Formula; Space group; System; Functional; Remark; Result
ordered K0.4Li0.6I; C2/m, monoclinic; -; HSE06; -; E_f -1.52 eV/atom
BeNa2GeSe3S; P1, triclinic; (001)-plane biaxial strain: +1.5%, cell clamped out of plane; PBEsol; -; calculated lowest direct band-gap energy E_dir 2.067 eV
PtNa2O2; P-3m1, trigonal; -; vdW-DF; -; E_f -0.77 eV/atom
Ti6Zr2HfCN2; Cm, monoclinic; -; LDA; -; DOS within ~0.4 eV of E_F 0.692 states/eV per atom
TaAg3SSe3; R3m, rhombohedral; -; r²SCAN; -; "minimum optical phonon frequency ω_min at the Γ point (imaginary modes negative) 35.86 1/cm; average lattice thermal conductivity at 300 K 1.915 W m⁻¹ K⁻¹; lattice thermal conductivity perpendicular to the c axis at 300 K 1.766 W m⁻¹ K⁻¹; κ_L along the c axis at 300 K 2.214 W m⁻¹ K⁻¹; average κ_L at 300 K (isotopically pure) 1.923 W m⁻¹ K⁻¹"
Heusler YAu2In; Fm-3m; -; PBEsol; -; E_f -0.74 eV/atom
NaScTe2; R3m, rhombohedral; -; HSE06; -; E_f -1.33 eV/atom
CaSrAsBr; R3m, rhombohedral; -; PBEsol; -; bulk modulus K 32 GPa
ZnNaRbS2; C2/c, monoclinic; fixed CsNaZnS2 cell; r²SCAN; -; "mean nearest-neighbor separation 2.643 Å; ⟨d⟩ from the Rb site to its 6 NNs 3.532 Å"
Lu2B3C; Imm2, orthorhombic; -; r²SCAN; -; E_f -0.67 eV/atom
CuAl2-type NiTa2; I4/mcm, tetragonal; (100)-plane biaxial strain: +2%, cell clamped out of plane; SevenNet-l3i5 (machine-learned potential); without LO-TO splitting; highest Γ-point phonon frequency 270 1/cm
LaAgO2; P63/mmc, hexagonal; -; PBEsol; -; static dielectric constant κ 30.5